With r2SCAN meta-GGA, we obtain for monoclinic NdRuSi2 (P21/m) (remark: metallic, and in good metals electrons carry most of the heat) an electronic thermal conductivity by Wiedemann Franz at 300 K of 21 W/(m K), a bulk over shear modulus of 2.00, a longitudinal sound speed of 5.73 km/s, a transverse sound speed of 3.14 km/s, a mean sound speed of 3.50 km/s, a Debye temperature of 394 K and a minimum lattice thermal conductivity of 0.96 W/(m K).

With r2SCAN meta-GGA, we obtain for orthorhombic HfPd (Cmcm) (remark: metallic, and in good metals electrons carry most of the heat) an electronic thermal conductivity by Wiedemann Franz at 300 K of 20 W/(m K), a bulk over shear modulus of 4.66, a longitudinal sound speed of 4.00 km/s, a transverse sound speed of 1.64 km/s, a mean sound speed of 1.85 km/s, a Debye temperature of 209 K and a minimum lattice thermal conductivity of 0.58 W/(m K).

Calculations on LaCu5 (F-43m) with r2SCAN meta-GGA (remark: metallic, and in good metals electrons carry most of the heat) yield an electronic thermal conductivity by Wiedemann Franz at 300 K of 25 W/(m K), a bulk over shear modulus of 4.07, a longitudinal sound speed of 4.12 km/s, a transverse sound speed of 1.77 km/s, a mean sound speed of 2.00 km/s, a Debye temperature of 241 K and a minimum lattice thermal conductivity of 0.69 W/(m K). Measurements on LaCu5 (Haucke compound, P6/mmm) find a Debye temperature of 258.9 K (polycrystal, calorimetric, low-temperature calorimetry).

With r2SCAN meta-GGA, we obtain for PdAuSb2 (P-3m1) (remark: metallic, and in good metals electrons carry most of the heat) an electronic thermal conductivity by Wiedemann Franz at 300 K of 41 W/(m K), a bulk over shear modulus of 4.94, a longitudinal sound speed of 3.51 km/s, a transverse sound speed of 1.40 km/s, a mean sound speed of 1.59 km/s, a Debye temperature of 168 K and a minimum lattice thermal conductivity of 0.44 W/(m K).

With r2SCAN meta-GGA, we obtain for trigonal As2CaLaPd2 (P-3m1) (remark: metallic, and in good metals electrons carry most of the heat) an electronic thermal conductivity by Wiedemann Franz at 300 K of 35 W/(m K), a bulk over shear modulus of 2.32, a longitudinal sound speed of 4.42 km/s, a transverse sound speed of 2.31 km/s, a mean sound speed of 2.59 km/s, a Debye temperature of 276 K and a minimum lattice thermal conductivity of 0.64 W/(m K).

Calculations on Mg3Al (Pm-3m) with r2SCAN meta-GGA (remark: metallic, and in good metals electrons carry most of the heat) yield an electronic thermal conductivity by Wiedemann Franz at 300 K of 130 W/(m K), a bulk over shear modulus of 1.74, a longitudinal sound speed of 6.52 km/s, a transverse sound speed of 3.72 km/s, a mean sound speed of 4.13 km/s, a Debye temperature of 448 K and a minimum lattice thermal conductivity of 1.0 W/(m K).

Calculations on YZn2Ga2 (I4/mmm) with r2SCAN meta-GGA (remark: metallic, and in good metals electrons carry most of the heat) yield an electronic thermal conductivity by Wiedemann Franz at 300 K (PBEsol) of 51 W/(m K), a bulk over shear modulus of 1.55, a longitudinal sound speed of 4.96 km/s, a transverse sound speed of 2.92 km/s, a mean sound speed of 3.24 km/s, a Debye temperature of 369 K and a minimum lattice thermal conductivity of 0.88 W/(m K).

With r2SCAN meta-GGA, we obtain for trigonal TiVW (P3m1) (remark: metallic, and in good metals electrons carry most of the heat) an electronic thermal conductivity by Wiedemann Franz at 300 K of 24 W/(m K), a bulk over shear modulus of 2.48, a longitudinal sound speed of 5.17 km/s, a transverse sound speed of 2.65 km/s, a mean sound speed of 2.96 km/s, a Debye temperature of 355 K and a minimum lattice thermal conductivity of 0.94 W/(m K).

Calculations on BaPd2Si2 (Cmcm) with r2SCAN meta-GGA (remark: metallic, and in good metals electrons carry most of the heat) yield an electronic thermal conductivity by Wiedemann Franz at 300 K of 24 W/(m K), a bulk over shear modulus of 2.12, a longitudinal sound speed of 4.15 km/s, a transverse sound speed of 2.23 km/s, a mean sound speed of 2.49 km/s, a Debye temperature of 263 K and a minimum lattice thermal conductivity of 0.60 W/(m K).

Calculations on trigonal Hg7Rb2 (P-3m1) with r2SCAN meta-GGA (remark: metallic, and in good metals electrons carry most of the heat) yield an electronic thermal conductivity by Wiedemann Franz at 300 K of 10 W/(m K), a bulk over shear modulus of 3.17, a longitudinal sound speed of 1.61 km/s, a transverse sound speed of 0.76 km/s, a mean sound speed of 0.86 km/s, a Debye temperature of 81 K and a minimum lattice thermal conductivity of 0.18 W/(m K).

Calculations on trigonal HfNTa (P3m1) with r2SCAN meta-GGA (remark: metallic, and in good metals electrons carry most of the heat) yield an electronic thermal conductivity by Wiedemann Franz at 300 K of 36 W/(m K), a bulk over shear modulus of 1.79, a longitudinal sound speed of 5.43 km/s, a transverse sound speed of 3.07 km/s, a mean sound speed of 3.42 km/s, a Debye temperature of 420 K and a minimum lattice thermal conductivity of 1.1 W/(m K).

Calculations on orthorhombic AlMo2W (Ama2) with r2SCAN meta-GGA (remark: metallic, and in good metals electrons carry most of the heat) yield an electronic thermal conductivity by Wiedemann Franz at 300 K of 30 W/(m K), a bulk over shear modulus of 1.79, a longitudinal sound speed of 6.25 km/s, a transverse sound speed of 3.53 km/s, a mean sound speed of 3.93 km/s, a Debye temperature of 472 K and a minimum lattice thermal conductivity of 1.2 W/(m K).

Calculations on hexagonal C2GaGeTa4 (P-6m2) with r2SCAN meta-GGA (remark: metallic, and in good metals electrons carry most of the heat) yield an electronic thermal conductivity by Wiedemann Franz at 300 K of 32 W/(m K), a bulk over shear modulus of 2.09, a longitudinal sound speed of 5.19 km/s, a transverse sound speed of 2.81 km/s, a mean sound speed of 3.13 km/s, a Debye temperature of 386 K and a minimum lattice thermal conductivity of 1.0 W/(m K).

Calculations on hexagonal InPtTb (P-62m) with r2SCAN meta-GGA (remark: metallic, and in good metals electrons carry most of the heat) yield an electronic thermal conductivity by Wiedemann Franz at 300 K of 15 W/(m K), a bulk over shear modulus of 3.19, a longitudinal sound speed of 3.62 km/s, a transverse sound speed of 1.70 km/s, a mean sound speed of 1.92 km/s, a Debye temperature of 204 K and a minimum lattice thermal conductivity of 0.50 W/(m K).

Calculations on Co2Pt3 (I4/mmm) with r2SCAN meta-GGA (remark: metallic, and in good metals electrons carry most of the heat) yield an electronic thermal conductivity by Wiedemann Franz at 300 K (PBEsol) of 170 W/(m K), a bulk over shear modulus of 2.41, a longitudinal sound speed of 4.66 km/s, a transverse sound speed of 2.41 km/s, a mean sound speed of 2.70 km/s, a Debye temperature of 335 K and a minimum lattice thermal conductivity of 0.92 W/(m K).

With r2SCAN meta-GGA, we obtain for La3Ni4Ga2 (C2/m) (remark: metallic, and in good metals electrons carry most of the heat) an electronic thermal conductivity by Wiedemann Franz at 300 K of 7.4 W/(m K), a bulk over shear modulus of 4.10, a longitudinal sound speed of 3.89 km/s, a transverse sound speed of 1.67 km/s, a mean sound speed of 1.89 km/s, a Debye temperature of 209 K and a minimum lattice thermal conductivity of 0.55 W/(m K).

With r²SCAN+rVV10, we obtain for hexagonal SbSc (P63/mmc) (remark: metallic, and in good metals electrons carry most of the heat) an electronic thermal conductivity by Wiedemann Franz at 300 K (r2SCAN) of 33 W/(m K), a bulk over shear modulus of 1.64, a longitudinal sound speed of 4.94 km/s, a transverse sound speed of 2.87 km/s, a mean sound speed of 3.18 km/s, a Debye temperature of 321 K and a minimum lattice thermal conductivity of 0.68 W/(m K).

Calculations on B2 CdDy with r2SCAN meta-GGA (remark: metallic, and in good metals electrons carry most of the heat) yield an electronic thermal conductivity by Wiedemann Franz at 300 K of 20 W/(m K), a bulk over shear modulus of 2.15, a longitudinal sound speed of 3.39 km/s, a transverse sound speed of 1.82 km/s, a mean sound speed of 2.03 km/s, a Debye temperature of 205 K and a minimum lattice thermal conductivity of 0.45 W/(m K).

With r2SCAN meta-GGA, we obtain for TbNiGe3 (Cmmm) (remark: metallic, and in good metals electrons carry most of the heat) an electronic thermal conductivity by Wiedemann Franz at 300 K of 25 W/(m K), a bulk over shear modulus of 1.53, a longitudinal sound speed of 4.99 km/s, a transverse sound speed of 2.95 km/s, a mean sound speed of 3.27 km/s, a Debye temperature of 372 K and a minimum lattice thermal conductivity of 0.89 W/(m K).

With r2SCAN meta-GGA, we obtain for hexagonal Co5Ni (P-62m) (remark: metallic, and in good metals electrons carry most of the heat) an electronic thermal conductivity by Wiedemann Franz at 300 K (PBEsol) of 280 W/(m K), a bulk over shear modulus of 2.60, a longitudinal sound speed of 6.13 km/s, a transverse sound speed of 3.09 km/s, a mean sound speed of 3.47 km/s, a Debye temperature of 470 K and a minimum lattice thermal conductivity of 1.4 W/(m K).

With r2SCAN meta-GGA, we obtain for hexagonal Au6Ca2Ge3 (P-62m) (remark: metallic, and in good metals electrons carry most of the heat) an electronic thermal conductivity by Wiedemann Franz at 300 K (PBEsol + spin-orbit coupling) of 13 W/(m K), a bulk over shear modulus of 4.70, a longitudinal sound speed of 3.12 km/s, a transverse sound speed of 1.27 km/s, a mean sound speed of 1.44 km/s, a Debye temperature of 156 K and a minimum lattice thermal conductivity of 0.42 W/(m K).

With r2SCAN meta-GGA, we obtain for hexagonal Al3IrPd2Y3 (P-62m) (remark: metallic, and in good metals electrons carry most of the heat) an electronic thermal conductivity by Wiedemann Franz at 300 K of 19 W/(m K), a bulk over shear modulus of 3.00, a longitudinal sound speed of 4.66 km/s, a transverse sound speed of 2.24 km/s, a mean sound speed of 2.52 km/s, a Debye temperature of 277 K and a minimum lattice thermal conductivity of 0.70 W/(m K).

Calculations on tetragonal AgInTiZn (P4mm) with r2SCAN meta-GGA (remark: metallic, and in good metals electrons carry most of the heat) yield an electronic thermal conductivity by Wiedemann Franz at 300 K of 34 W/(m K), a bulk over shear modulus of 2.19, a longitudinal sound speed of 4.51 km/s, a transverse sound speed of 2.40 km/s, a mean sound speed of 2.68 km/s, a Debye temperature of 308 K and a minimum lattice thermal conductivity of 0.77 W/(m K).

With r2SCAN meta-GGA, we obtain for Er4YAl15 (R-3m) (remark: metallic, and in good metals electrons carry most of the heat) an electronic thermal conductivity by Wiedemann Franz at 300 K of 40 W/(m K), a bulk over shear modulus of 1.24, a longitudinal sound speed of 5.78 km/s, a transverse sound speed of 3.60 km/s, a mean sound speed of 3.97 km/s, a Debye temperature of 445 K and a minimum lattice thermal conductivity of 1.0 W/(m K).

Calculations on V3Rh5 (Amm2) with r2SCAN meta-GGA (remark: metallic, and in good metals electrons carry most of the heat) yield an electronic thermal conductivity by Wiedemann Franz at 300 K of 13 W/(m K), a bulk over shear modulus of 2.17, a longitudinal sound speed of 6.31 km/s, a transverse sound speed of 3.37 km/s, a mean sound speed of 3.76 km/s, a Debye temperature of 471 K and a minimum lattice thermal conductivity of 1.3 W/(m K).

Calculations on tetragonal InTaTi2 (P4/mmm) with r2SCAN meta-GGA (remark: metallic, and in good metals electrons carry most of the heat) yield an electronic thermal conductivity by Wiedemann Franz at 300 K (PBEsol) of 22 W/(m K), a bulk over shear modulus of 1.97, a longitudinal sound speed of 4.75 km/s, a transverse sound speed of 2.61 km/s, a mean sound speed of 2.91 km/s, a Debye temperature of 329 K and a minimum lattice thermal conductivity of 0.80 W/(m K).

With r2SCAN meta-GGA, we obtain for Ta2Co (I4/mcm) (remark: metallic, and in good metals electrons carry most of the heat) an electronic thermal conductivity by Wiedemann Franz at 300 K of 15 W/(m K), a bulk over shear modulus of 2.88, a longitudinal sound speed of 4.77 km/s, a transverse sound speed of 2.33 km/s, a mean sound speed of 2.61 km/s, a Debye temperature of 313 K and a minimum lattice thermal conductivity of 0.85 W/(m K).

With r2SCAN meta-GGA, we obtain for tetragonal Ca2CuPt3Si4 (P-4m2) (remark: metallic, and in good metals electrons carry most of the heat) an electronic thermal conductivity by Wiedemann Franz at 300 K of 26 W/(m K), a bulk over shear modulus of 2.84, a longitudinal sound speed of 4.85 km/s, a transverse sound speed of 2.37 km/s, a mean sound speed of 2.67 km/s, a Debye temperature of 308 K and a minimum lattice thermal conductivity of 0.80 W/(m K).

Calculations on monoclinic C5V6 (C2/m) with r2SCAN meta-GGA (remark: metallic, and in good metals electrons carry most of the heat) yield an electronic thermal conductivity by Wiedemann Franz at 300 K of 24 W/(m K), a bulk over shear modulus of 1.34, a longitudinal sound speed of 9.32 km/s, a transverse sound speed of 5.70 km/s, a mean sound speed of 6.29 km/s, a Debye temperature of 878 K and a minimum lattice thermal conductivity of 2.5 W/(m K).

Calculations on tetragonal Al2Pd3 (I4/mmm) with r2SCAN meta-GGA (remark: metallic, and in good metals electrons carry most of the heat) yield an electronic thermal conductivity by Wiedemann Franz at 300 K of 110 W/(m K), a bulk over shear modulus of 3.15, a longitudinal sound speed of 5.27 km/s, a transverse sound speed of 2.49 km/s, a mean sound speed of 2.80 km/s, a Debye temperature of 344 K and a minimum lattice thermal conductivity of 0.97 W/(m K).

With r²SCAN+rVV10, we obtain for YTe2 (P4/nmm) (remark: metallic, and in good metals electrons carry most of the heat) an electronic thermal conductivity by Wiedemann Franz at 300 K (PBEsol + spin-orbit coupling) of 25 W/(m K), a bulk over shear modulus of 2.32, a longitudinal sound speed of 3.93 km/s, a transverse sound speed of 2.06 km/s, a mean sound speed of 2.30 km/s, a Debye temperature of 223 K and a minimum lattice thermal conductivity of 0.47 W/(m K).

With r2SCAN meta-GGA, we obtain for hcp Hf (P63/mmc) (remark: metallic, and in good metals electrons carry most of the heat) an electronic thermal conductivity by Wiedemann Franz at 300 K of 26 W/(m K), a bulk over shear modulus of 1.79, a longitudinal sound speed of 3.82 km/s, a transverse sound speed of 2.16 km/s, a mean sound speed of 2.40 km/s, a Debye temperature of 254 K and a minimum lattice thermal conductivity of 0.57 W/(m K). When Hf (P63/mmc) is measured, the longitudinal speed of sound is 3840 m/s, or 3.84 km/s (polycrystal), the transverse speed of sound is 2000 m/s (hcp) and the Debye temperature is 252 K (hex).